DFT results

HSE06 (partly with r2SCAN force constants) + T-matrix and Boltzmann transport run on 3C-carborundum (F-43m), C-site In, 1 × 10^20 defects per cm^3, each with charge +2 and 3 unpaired electrons, no phonon scattering by free carriers (remark: the same calculation in r2SCAN missed its lab check on dopants that give free carriers; the defect's scattering is probably a little low; leaves out scattering by the defect's spin or reorientation; from a small supercell, whose images affect the defect strongly) finished: average phonon-defect scattering rate at 2 THz due to force-constant changes only = 0.27 ns⁻¹, average phonon-defect scattering rate at 3 THz due to force-constant changes only = 1.5 ns⁻¹, average phonon-defect scattering rate at 4 THz due to force-constant changes only = 7.3 ns⁻¹, average phonon-defect scattering rate at 6 THz due to force-constant changes only = 220 ns⁻¹, average phonon-defect scattering rate at 8 THz due to force-constant changes only = 160 ns⁻¹, average phonon-defect scattering rate at 12 THz due to force-constant changes only = 130 ns⁻¹